Relaxed structures from a DFT study of Au on Al's site in InAlP2 (P-4m2)

They can include metastable forms and reference structures, such as a clean host or a free molecule. Learned potentials proposed many of the starting structures, and made any amorphous part.

A periodic cell (Al11AuIn12P24, charge +3, net moment 1 μB), relaxed in HSE06:
48
Lattice="-4.0164 -8.0328 -5.6938 4.0164 -8.0328 5.6938 -8.0328 4.0164 5.6938" pbc="T T T"
Al -6.156 -6.005 -2.781
P -2.018 -3.964 -1.654
P -2.045 -8.059 -1.649
P -6.048 -8.046 -1.577
P -2.026 -12.054 -1.537
P -6.043 -3.975 -1.549
In -8.017 -8.036 0.027
In -4.058 -8.016 -0.025
In -8.038 -4.011 0.043
In -4.042 -4.04 -0.02
P -4.023 -10.022 1.519
P -0.046 -10.019 1.525
P -4.006 -6.029 1.517
P -0.01 -6.023 1.528
P -3.973 -2.008 1.485
P -0.023 -2.01 1.516
P -0.107 -14.031 1.649
P -7.992 -6.019 1.563
P -7.93 -1.976 1.672
Al -10.035 -6.096 2.747
Au -10.045 -1.998 2.739
Al -2.048 -10.007 2.841
Al -2.02 -6.024 2.839
Al -2.011 -2.024 2.839
Al -6.011 -10.017 2.854
Al -5.988 -6.032 2.858
Al -5.879 -2.004 2.906
P -2.021 -8.027 4.145
P -6.002 -4.025 4.144
P -2.014 -4.019 4.118
P -5.995 0.018 4.144
P -6.002 -12.011 4.176
P -6.008 -8.032 4.177
P 2.002 -8.005 4.153
In -8.024 -3.983 5.628
In -8.018 -0.018 5.639
In -8.026 -8.002 5.669
In -4.011 -7.981 5.709
In -0.019 -8.009 5.683
In -3.986 -3.993 5.695
In -0.031 -3.998 5.686
P -0.037 -6.003 7.213
P -3.987 -5.994 7.258
P -4.002 -2.003 7.262
Al -6.029 -5.93 8.435
Al -6.023 -1.998 8.496
Al -1.993 -5.993 8.572
In -4.002 -4.015 11.367

A periodic cell (Al11AuIn12P24), relaxed in HSE06:
48
Lattice="-4.0164 -8.0328 -5.6938 4.0164 -8.0328 5.6938 -8.0328 4.0164 5.6938" pbc="T T T"
Al -6.127 -6.027 -2.84
P -2.02 -12.051 -1.55
P -2.013 -8.061 -1.558
P -6.039 -4.017 -1.553
P -2.011 -3.987 -1.565
P -6.033 -8.037 -1.549
In -0.024 -16.046 0.013
In -0.018 -12.065 0.011
In -8.02 -8.032 0.022
In -4.018 -8.03 -0.015
In -8.016 -3.99 0.04
In -4.02 -4.029 -0.021
P -4.027 -10.036 1.549
P -0.021 -10.041 1.534
P -4.018 -6.028 1.539
P 0.002 -6.025 1.53
P -3.955 -2.015 1.53
P 0.014 -2.007 1.533
P -0.144 -14.055 1.58
P -8.008 -6.02 1.561
P -7.896 -1.997 1.601
Au -10.052 -2.009 2.666
Al -2.021 -10.04 2.848
Al 1.99 -10.023 2.82
Al -10.029 -6.039 2.821
Al -2.006 -6.024 2.833
Al -1.977 -2.012 2.847
Al -6.021 -10.039 2.874
Al -6.006 -6.035 2.87
Al -5.921 -2.005 2.864
P -2.011 -8.028 4.133
P 1.993 -8.028 4.141
P -2.004 -4.021 4.139
P -6.024 -12.034 4.19
P -6.019 -8.042 4.185
P -6 -4.019 4.154
P -6.006 0.004 4.161
In -3.994 -8.044 5.723
In -0.013 -8.032 5.693
In -8.031 -4.012 5.665
In -3.998 -4.015 5.707
In -0.008 -4.013 5.699
In -8.036 -0.002 5.669
P -0.074 -6.022 7.236
P -4.026 -6.021 7.25
P -4.009 -2.008 7.259
Al -6.03 -2.009 8.528
Al -2.04 -6.011 8.576

A periodic cell (Al11AuIn12P24, charge +2, net moment 2 μB), relaxed in HSE06:
48
Lattice="-4.0164 -8.0328 -5.6938 4.0164 -8.0328 5.6938 -8.0328 4.0164 5.6938" pbc="T T T"
Al -6.136 -6.017 -2.775
P -2.035 -8.113 -1.664
P -2.026 -3.928 -1.654
P -6.045 -8.056 -1.563
P -2.018 -12.077 -1.525
P -6.045 -3.989 -1.534
In -8.02 -8.053 0.03
In -4.037 -8.03 -0.028
In -12.038 -4.015 0.011
In -4.031 -4.038 -0.015
In -8.036 -4.021 0.061
P -4.022 -10.028 1.532
P -0.039 -10.02 1.533
P -4.004 -6.039 1.518
P -0.013 -6.031 1.52
P -3.982 -2.016 1.505
P -0.016 -2.025 1.523
P -0.101 -14.044 1.645
P -7.995 -6.043 1.561
P -7.939 -2.003 1.652
Al -10.034 -6.13 2.769
Al -2.015 -6.033 2.84
Au -10.046 -2.008 2.809
Al -2.005 -2.03 2.843
Al -6.014 -10.033 2.867
Al -2.039 -10.022 2.85
Al -5.992 -6.045 2.86
Al -5.904 -2.016 2.907
P -6 -4.036 4.149
P -2.009 -4.028 4.128
P -6.007 -12.029 4.188
P -6.008 -8.042 4.185
P -2.026 -8.035 4.157
P 2.006 -7.994 4.166
P -6.003 0.005 4.151
In -8.032 -4.002 5.635
In -8.035 -0.018 5.644
In -8.023 -8.018 5.699
In -4.016 -8.005 5.739
In -0.016 -8.019 5.693
In -3.987 -4.009 5.703
In -0.023 -4.009 5.697
P -0.033 -6.014 7.231
P -3.997 -6.001 7.264
P -4.003 -2.017 7.264
Al -6.034 -5.915 8.47
Al -6.027 -2.005 8.509
Al -2.002 -6.006 8.578

A periodic cell (Al11AuIn12P24, charge +1, net moment 3 μB), relaxed in HSE06:
48
Lattice="-4.0164 -8.0328 -5.6938 4.0164 -8.0328 5.6938 -8.0328 4.0164 5.6938" pbc="T T T"
Al -6.06 -6.024 -2.82
P -6.028 -8.039 -1.551
P -2.021 -12.058 -1.546
P -2.021 -8.092 -1.546
P -6.017 -4.009 -1.55
P -2.016 -3.953 -1.55
In -8.028 -8.038 0.011
In -4.038 -8.035 0.012
In -8.029 -4.03 0.004
In -4.032 -4.02 0.017
P -0.058 -14.048 1.536
P -0.014 -10.047 1.545
P -8.022 -6.027 1.549
P -4.015 -6.028 1.543
P -0.002 -6.024 1.543
P -7.974 -2.006 1.542
P -4.011 -2.004 1.545
P -0.013 -1.999 1.544
P -4.019 -10.044 1.553
Al -10.04 -6.06 2.81
Al -2.01 -6.024 2.844
Au -10.045 -2.01 2.839
Al -6.024 -10.041 2.855
Al -2.018 -10.034 2.851
Al -6.018 -6.026 2.852
Al -5.989 -2.01 2.885
Al -2.009 -2.015 2.856
P -6.018 -8.034 4.149
P -2.006 -8.03 4.142
P -2.008 -4.021 4.141
P -6.015 -12.048 4.154
P 1.998 -8.022 4.151
P -6.023 -4.024 4.152
P -6.022 0.005 4.152
In -8.031 -8.013 5.67
In -4.014 -8.012 5.691
In -0.008 -8.029 5.699
In -8.024 -4.012 5.69
In -4.006 -4.011 5.696
In -0.009 -4.011 5.697
In -8.024 -0.001 5.693
P -4.005 -6.019 7.241
P -0.008 -6.02 7.234
P -4.011 -2.009 7.248
Al -6.023 -5.986 8.501
Al -6.023 -2.009 8.523
Al -2.005 -6.023 8.551
In -4.01 -4.028 11.37

A periodic cell (Al11AuIn12P24, charge +2), relaxed in DD-RSH-CAM with forces of up to 0.11 eV/Å left:
48
Lattice="-4.0164 -8.0328 -5.6938 4.0164 -8.0328 5.6938 -8.0328 4.0164 5.6938" pbc="T T T"
Al -6.2 -6.01 -2.793
P -2.03 -8.058 -1.64
P -6.047 -8.045 -1.576
P -6.064 -3.981 -1.551
P -2.023 -3.969 -1.644
P -2.021 -12.053 -1.544
In -4.041 -8.011 -0.051
In -0.001 -16.046 -0.003
In -8.014 -8.032 0.02
In -4.04 -4.045 -0.043
In -8.039 -3.99 0.058
P -4.025 -10.015 1.524
P -0.048 -10.019 1.524
P -4.008 -6.031 1.521
P -0.004 -6.027 1.527
P -3.934 -2.013 1.484
P -0.003 -2.016 1.516
P -7.985 -6.018 1.57
P -0.167 -14.035 1.678
P -7.877 -1.973 1.705
Au -10.049 -1.997 2.646
Al -2.047 -10.015 2.842
Al -10.024 -6.083 2.752
Al -2.016 -6.024 2.833
Al -1.988 -2.021 2.835
Al -6.011 -10.014 2.863
Al -5.984 -6.026 2.864
Al -5.842 -1.995 2.889
P -2.026 -8.027 4.134
P 1.998 -8.01 4.145
P -5.981 -4.014 4.141
P -2.004 -4.019 4.113
P -6.013 -12.003 4.184
P -6.008 -8.029 4.181
P -5.989 0.017 4.151
In -8.023 -3.986 5.609
In -8.029 -0.021 5.623
In -8.031 -8.024 5.685
In -4.005 -8 5.726
In -0.023 -8.012 5.681
In -3.979 -3.992 5.697
In -0.027 -4.001 5.689
P -0.085 -6.006 7.223
P -4.005 -5.992 7.264
P -4 -1.997 7.271
Al -6.041 -5.947 8.444
Al -6.023 -2.001 8.499
Al -2.024 -5.992 8.588

A periodic cell (Al11AuIn12P24, charge +1, net moment 1 μB), relaxed in DD-RSH-CAM:
48
Lattice="-4.0164 -8.0328 -5.6938 4.0164 -8.0328 5.6938 -8.0328 4.0164 5.6938" pbc="T T T"
In -4.024 -8.016 -5.657
Al -6.19 -6.026 -2.788
P -6.047 -8.06 -1.56
P -2.019 -8.106 -1.649
P -2.03 -3.95 -1.645
P -2.015 -12.079 -1.53
P -6.068 -4.002 -1.536
In -4.02 -8.032 -0.05
In -0.002 -12.061 0.029
In -8.016 -8.052 0.033
In -4.027 -4.047 -0.04
In -8.034 -4.003 0.082
P -4.028 -10.027 1.541
P -0.041 -10.023 1.535
P -4.007 -6.045 1.523
P -0.006 -6.039 1.523
P -3.937 -2.027 1.505
P 0.008 -2.038 1.523
P -7.989 -6.044 1.577
P -0.174 -14.048 1.676
P -7.874 -2.004 1.691
Au -10.05 -2.014 2.681
Al -10.025 -6.116 2.785
Al -2.012 -6.039 2.834
Al -1.977 -2.032 2.84
Al -6.015 -10.035 2.882
Al -2.04 -10.034 2.853
Al -5.986 -6.049 2.872
Al -5.857 -2.015 2.891
P -2.034 -8.039 4.148
P -5.981 -4.033 4.149
P -2.002 -4.033 4.124
P -6.019 -12.026 4.205
P -6.008 -8.047 4.2
P 2.001 -8.007 4.161
P -5.994 -0.004 4.162
In -8.033 -4.009 5.621
In -8.048 -0.027 5.629
In -0.023 -8.026 5.693
In -3.981 -4.017 5.71
In -0.02 -4.015 5.702
In -4.006 -8.031 5.762
P -0.088 -6.021 7.243
P -4.018 -6.006 7.276
P -4.002 -2.021 7.278
Al -6.049 -5.943 8.484
Al -6.029 -2.014 8.518
Al -2.036 -6.009 8.599

A periodic cell (Al11AuIn12P24), relaxed in DD-RSH-CAM:
48
Lattice="-4.0164 -8.0328 -5.6938 4.0164 -8.0328 5.6938 -8.0328 4.0164 5.6938" pbc="T T T"
In -4.025 -7.993 -5.624
Al -6.166 -6.018 -2.802
P -2.016 -8.163 -1.692
P -2.033 -3.882 -1.682
P -6.043 -8.053 -1.565
P -2.003 -12.103 -1.528
P -6.075 -3.999 -1.535
In -3.989 -8.042 -0.078
In -4.005 -4.026 -0.07
In -8.014 -8.049 0.022
In 0 -12.063 0.058
In -8.03 -3.99 0.099
P -4.032 -10.02 1.542
P -0.033 -10.002 1.533
P -4 -6.04 1.496
P -0.012 -6.034 1.488
P -3.941 -2.02 1.505
P 0.019 -2.042 1.519
P -7.991 -6.051 1.572
P -0.154 -14.038 1.674
P -7.894 -2.002 1.686
Al -2.033 -10.032 2.847
Al 1.979 -9.911 2.815
Al -10.026 -6.154 2.806
Al -2.006 -6.034 2.812
Au -10.049 -2.005 2.819
Al -1.969 -2.022 2.827
Al -6.018 -10.034 2.886
Al -5.979 -6.049 2.858
Al -5.877 -2.012 2.872
P -2.043 -8.028 4.142
P -5.982 -4.03 4.138
P -1.998 -4.028 4.114
P -6.022 -12.024 4.214
P -6.006 -8.041 4.201
P 2.01 -7.971 4.166
P -5.999 -0.001 4.154
In -8.057 -4.021 5.598
In -8.075 -0.004 5.605
In -0.023 -8.018 5.685
In -3.981 -4.016 5.698
In -0.011 -4.009 5.697
In -4.006 -8.042 5.782
P -0.085 -6.014 7.245
P -4.024 -5.993 7.272
P -4.004 -2.019 7.267
Al -6.039 -2.007 8.513
Al -2.041 -6.001 8.596

A periodic cell (Al11AuIn12P24, charge -1, net moment 1 μB), relaxed in DD-RSH-CAM:
48
Lattice="-4.0164 -8.0328 -5.6938 4.0164 -8.0328 5.6938 -8.0328 4.0164 5.6938" pbc="T T T"
In -4.044 -7.999 -5.644
Al -6.115 -6.029 -2.852
P -2.006 -8.14 -1.606
P -6.03 -8.04 -1.555
P -6.042 -4.027 -1.556
P -2.023 -3.916 -1.603
P -2.016 -12.096 -1.55
In -0.021 -12.077 0.039
In -4.021 -12.049 0.009
In -3.981 -8.056 -0.044
In -8.019 -8.038 0.015
In -3.994 -4.008 -0.043
In -0.045 -3.999 -0.05
In -8.008 -3.993 0.059
P -4.009 -6.036 1.515
P -0.009 -6.029 1.499
P -3.954 -2.013 1.545
P 0.03 -2.019 1.545
P -0.13 -14.05 1.598
P -4.036 -10.039 1.566
P -0.013 -10.037 1.552
P -8.01 -6.039 1.571
P -7.908 -2.014 1.611
Al -2.018 -10.049 2.85
Al -2.003 -6.03 2.814
Al 1.989 -6.03 2.822
Au -10.045 -2.012 2.809
Al -1.964 -2.012 2.842
Al -6.027 -10.049 2.89
Al 1.982 -9.976 2.862
Al -10.028 -6.097 2.857
Al -5.996 -6.044 2.859
Al -5.933 -2.011 2.85
P -2.024 -8.027 4.127
P 1.998 -7.99 4.147
P -6.002 -4.027 4.144
P -2.001 -4.027 4.127
P -6.029 -12.045 4.202
P -6.016 -8.042 4.187
P -6.014 -0.006 4.158
In -8.062 -4.043 5.644
In -0.016 -8.034 5.691
In -3.999 -4.03 5.701
In -3.995 -8.065 5.751
P -0.083 -6.026 7.249
P -4.038 -6.02 7.265
P -4.009 -2.019 7.258
Al -2.05 -6.016 8.584

A periodic cell (Al11AuIn12P24, charge -2), relaxed in DD-RSH-CAM:
48
Lattice="-4.0164 -8.0328 -5.6938 4.0164 -8.0328 5.6938 -8.0328 4.0164 5.6938" pbc="T T T"
Al -6.043 -6.045 -2.919
Al -1.999 -10.053 -2.807
P -2.027 -12.085 -1.59
P -6.012 -8.029 -1.555
P -6.004 -4.06 -1.593
P -1.994 -8.112 -1.536
P -2.005 -3.965 -1.539
In -0.04 -12.099 0
In -3.967 -8.071 -0.02
In -0.033 -8.09 -0.013
In -7.985 -3.999 -0.004
In -3.981 -3.992 -0.029
In -0.04 -3.976 -0.019
P -0.079 -14.07 1.512
P -8.028 -6.028 1.55
P -4.018 -6.031 1.522
P -0.004 -6.029 1.499
P -7.947 -2.031 1.518
P -4.038 -10.065 1.575
P 0.014 -10.084 1.556
P -3.974 -2.006 1.57
P 0.035 -1.992 1.559
Al -1.998 -10.073 2.835
Al -6.015 -6.041 2.841
Al -1.999 -6.03 2.802
Au -10.039 -2.022 2.819
Al -6.004 -2.012 2.802
Al -1.966 -2.002 2.845
Al -6.036 -10.069 2.874
Al 1.994 -10.055 2.89
P -6.028 -8.048 4.148
P -2 -8.032 4.092
P 1.987 -8.021 4.106
P -6.032 -4.023 4.127
P -2.007 -4.03 4.126
P -6.034 -0.015 4.141
P -6.034 -12.073 4.166
In -3.985 -8.092 5.694
In -0.006 -8.053 5.678
In 3.974 -8.009 5.7
In -4.025 -4.044 5.683
In 0.005 -4.027 5.689
In -4.011 0.003 5.682
P -4.045 -6.052 7.234
P -0.064 -6.04 7.234
P -4.014 -2.021 7.232
Al -2.051 -6.037 8.547
Al -6.048 -2.022 8.505

A periodic cell (Al11AuIn12P24, charge +4), relaxed in DD-RSH-CAM with forces of up to 0.11 eV/Å left:
48
Lattice="-4.0164 -8.0328 -5.6938 4.0164 -8.0328 5.6938 -8.0328 4.0164 5.6938" pbc="T T T"
Al -6.547 -6.064 -2.577
Au -2.127 -6.006 -1.819
P -2.083 -12.084 -1.557
P -5.985 -4.036 -1.607
P -6.066 -8.061 -1.542
P -2.058 -8.306 -1.358
P -2.052 -3.708 -1.339
In -8.065 -4.14 -0.156
In -4.133 -8.06 0.086
In 0.015 -8.045 0.091
In -4.114 -3.998 0.109
In 0.012 -3.974 0.116
P -7.838 -1.996 1.346
P -8.066 -6.006 1.52
P -4.099 -10.08 1.571
P -0.042 -10.11 1.621
P -4.032 -6.035 1.565
P -0.006 -6.018 1.589
P -4.108 -1.984 1.597
P -9.868 -2.009 1.672
P -0.046 -1.92 1.659
Al -6.117 -10.055 2.776
Al -2.102 -10.055 2.815
Al -10.046 -6.084 2.817
Al -6.055 -5.989 2.788
Al -2.02 -6.01 2.838
Al -2.11 -2.023 2.861
Al -5.997 -1.996 3.002
P -6.047 -12.067 4.037
P -6.041 -8.038 4.029
P -1.968 -8.049 4.068
P 1.942 -8 4.133
P -6.106 -4.043 4.144
P -2.053 -4.02 4.121
P -6.119 0.042 4.156
In -8.039 -7.699 5.437
In -4.012 -7.885 5.488
In -8.044 3.674 5.454
In -4.059 -4.011 5.647
In -0.043 -8.08 5.696
In -0.075 -3.981 5.67
In -4.096 -0.007 5.69
P -4.08 -6.04 7.186
P -0.115 -6.027 7.157
P -4.074 -2.019 7.193
Al -2.094 -6.065 8.465
Al -6.041 -5.96 8.5
Al -6.02 -2.006 8.523

A periodic cell (Al11AuIn12P24, charge +3, net moment 1 μB), relaxed in DD-RSH-CAM:
48
Lattice="-4.0164 -8.0328 -5.6938 4.0164 -8.0328 5.6938 -8.0328 4.0164 5.6938" pbc="T T T"
Al -6.163 -6.006 -2.781
P -2.046 -8.069 -1.655
P -2.02 -3.953 -1.66
P -6.049 -8.046 -1.584
P -6.044 -3.975 -1.555
P -2.027 -12.056 -1.543
In -8.017 -8.036 0.027
In -4.056 -8.016 -0.026
In -8.037 -4.008 0.044
In -4.041 -4.04 -0.022
P -4.024 -10.022 1.527
P -0.047 -10.02 1.532
P -4.007 -6.029 1.523
P -0.009 -6.024 1.534
P -3.968 -2.007 1.489
P -0.022 -2.01 1.522
P -7.99 -6.018 1.569
P -0.12 -14.031 1.654
P -7.917 -1.976 1.679
Al -10.034 -6.1 2.746
Au -10.045 -1.998 2.735
Al -2.048 -10.008 2.842
Al -2.02 -6.024 2.838
Al -2.008 -2.024 2.839
Al -6.01 -10.017 2.857
Al -5.988 -6.032 2.859
Al -5.871 -2.004 2.908
P -2.021 -8.026 4.137
P 2.003 -8.003 4.148
P -6.002 -4.025 4.139
P -2.014 -4.019 4.111
P -5.995 0.018 4.139
P -6.001 -12.011 4.17
P -6.008 -8.031 4.172
In -8.027 -3.985 5.626
In -8.021 -0.018 5.637
In -8.019 -12.044 5.675
In -8.027 -8.005 5.669
In -4.01 -7.985 5.71
In -0.019 -8.009 5.681
In -3.985 -3.993 5.695
In -0.031 -3.997 5.686
P -0.043 -6.004 7.217
P -3.987 -5.995 7.264
P -4.001 -2.003 7.27
Al -6.029 -5.926 8.434
Al -6.022 -1.998 8.495
Al -1.995 -5.994 8.575

A periodic cell (Al11AuIn12P24, net moment 2 μB), relaxed in DD-RSH-CAM:
48
Lattice="-4.0164 -8.0328 -5.6938 4.0164 -8.0328 5.6938 -8.0328 4.0164 5.6938" pbc="T T T"
Al -6.134 -6.028 -2.841
P -2.021 -12.054 -1.556
P -2.014 -8.074 -1.559
P -6.034 -8.037 -1.555
P -6.04 -4.019 -1.561
P -2.012 -3.974 -1.566
In -0.025 -16.045 0.012
In -0.02 -12.065 0.01
In -8.02 -8.032 0.022
In -4.021 -8.031 -0.014
In -8.014 -3.989 0.04
In -4.023 -4.028 -0.02
P -0.022 -10.043 1.539
P -4.018 -6.028 1.544
P 0.002 -6.025 1.535
P -3.95 -2.015 1.534
P 0.015 -2.007 1.538
P -0.154 -14.054 1.583
P -4.027 -10.037 1.556
P -8.007 -6.02 1.566
P -7.885 -1.997 1.604
Au -10.052 -2.009 2.668
Al -2.021 -10.04 2.848
Al 1.989 -10.017 2.819
Al -10.028 -6.044 2.82
Al -2.006 -6.024 2.832
Al -1.974 -2.012 2.849
Al -6.021 -10.039 2.876
Al -6.006 -6.035 2.871
Al -5.914 -2.005 2.864
P -2.011 -8.027 4.125
P 1.992 -8.025 4.136
P -5.998 -4.018 4.148
P -2.003 -4.021 4.133
P -6.024 -12.034 4.186
P -6.018 -8.041 4.18
P -6.005 0.003 4.155
In -3.991 -8.045 5.722
In -0.013 -8.032 5.692
In -8.029 -4.013 5.665
In -3.997 -4.015 5.707
In -0.008 -4.013 5.7
In -8.034 -0.002 5.668
P -0.081 -6.023 7.24
P -4.027 -6.021 7.255
P -4.008 -2.008 7.265
Al -6.03 -2.009 8.526
Al -2.043 -6.011 8.578

A periodic cell (Al11AuIn12P24, charge +2, net moment 2 μB), relaxed in DD-RSH-CAM:
48
Lattice="-4.0164 -8.0328 -5.6938 4.0164 -8.0328 5.6938 -8.0328 4.0164 5.6938" pbc="T T T"
Al -6.143 -6.017 -2.775
P -2.036 -8.122 -1.668
P -2.028 -3.918 -1.659
P -6.045 -8.056 -1.569
P -2.019 -12.079 -1.53
P -6.045 -3.99 -1.54
In -8.02 -8.053 0.03
In -4.036 -8.03 -0.029
In -12.038 -4.012 0.012
In -4.03 -4.037 -0.015
In -8.034 -4.019 0.062
P -4.023 -10.029 1.539
P -0.039 -10.021 1.54
P -4.005 -6.039 1.523
P -0.013 -6.031 1.526
P -3.977 -2.015 1.51
P -0.015 -2.025 1.529
P -0.114 -14.044 1.648
P -7.994 -6.043 1.567
P -7.926 -2.003 1.656
Al -10.033 -6.134 2.768
Al -2.016 -6.034 2.839
Au -10.046 -2.009 2.805
Al -2.002 -2.029 2.844
Al -6.013 -10.032 2.869
Al -2.039 -10.023 2.851
Al -5.991 -6.044 2.861
Al -5.897 -2.016 2.908
P -6 -4.036 4.144
P -2.009 -4.028 4.121
P -6.002 0.005 4.146
P -6.006 -12.03 4.182
P -6.008 -8.041 4.179
P -2.026 -8.035 4.15
P 2.006 -7.991 4.161
In -8.034 -4.003 5.634
In -8.037 -0.017 5.643
In -8.024 -8.02 5.699
In -4.015 -8.007 5.739
In -0.016 -8.019 5.692
In -3.986 -4.009 5.703
In -0.023 -4.009 5.697
P -0.038 -6.015 7.235
P -3.998 -6.001 7.27
P -4.002 -2.018 7.271
Al -6.034 -5.911 8.47
Al -6.027 -2.005 8.508
Al -2.004 -6.006 8.58

A periodic cell (Al11AuIn12P24, charge +1, net moment 3 μB), relaxed in DD-RSH-CAM:
48
Lattice="-4.0164 -8.0328 -5.6938 4.0164 -8.0328 5.6938 -8.0328 4.0164 5.6938" pbc="T T T"
Al -6.067 -6.024 -2.82
P -2.022 -12.061 -1.552
P -6.029 -8.039 -1.557
P -6.016 -4.009 -1.556
P -2.016 -3.942 -1.553
P -2.022 -8.103 -1.549
In -8.027 -8.039 0.011
In -4.038 -8.036 0.013
In -8.028 -4.03 0.003
In -4.032 -4.019 0.017
P -0.071 -14.047 1.538
P -4.016 -6.028 1.549
P -0.002 -6.025 1.549
P -7.961 -2.005 1.545
P -4.02 -10.045 1.56
P -0.015 -10.048 1.551
P -8.022 -6.028 1.554
P -4.008 -2.003 1.551
P -0.012 -1.999 1.551
Al -10.039 -6.065 2.809
Al -2.01 -6.023 2.843
Au -10.045 -2.01 2.837
Al -6.024 -10.041 2.857
Al -2.018 -10.034 2.851
Al -6.018 -6.026 2.852
Al -5.983 -2.01 2.887
Al -2.008 -2.015 2.857
P -6.015 -12.048 4.148
P -6.018 -8.033 4.144
P -2.005 -8.03 4.135
P 1.998 -8.019 4.145
P -6.023 -4.025 4.147
P -2.008 -4.021 4.135
P -6.022 0.005 4.147
In -8.031 -8.012 5.669
In -4.013 -8.012 5.69
In -0.008 -8.03 5.698
In -8.025 -4.014 5.69
In -4.006 -4.011 5.696
In -0.01 -4.01 5.697
In -8.024 0 5.693
P -4.005 -6.018 7.246
P -0.013 -6.02 7.238
P -4.011 -2.01 7.254
Al -6.022 -5.98 8.5
Al -6.023 -2.009 8.522
Al -2.006 -6.023 8.552
In -4.01 -4.027 11.37
